DFT results

r²SCAN run on a-HfO2 dosed with 0.8 HBr per nm², starting from the bare surface, recoil ejection of OH from the surface, entire OH fragment knocked perpendicularly away from the surface, initially held by 2 O–Hf bonds with its O atom 1.17 Å lower than the highest atom, lateral cell area 1.19 nm², 0 K (remark: a learned potential made the glass) finished: mean length of its O-Hf bonds to the surface (before the kick) = 2.17 Å, O-H bond length within the group (before the kick) = 0.96 Å, total Bader charge of the group (before the kick) = -0.68 e, Bader charge of the kicked O (before the kick) = -1.34 e, mean Bader charge of the Hf bonded to it (before the kick) = 2.62 e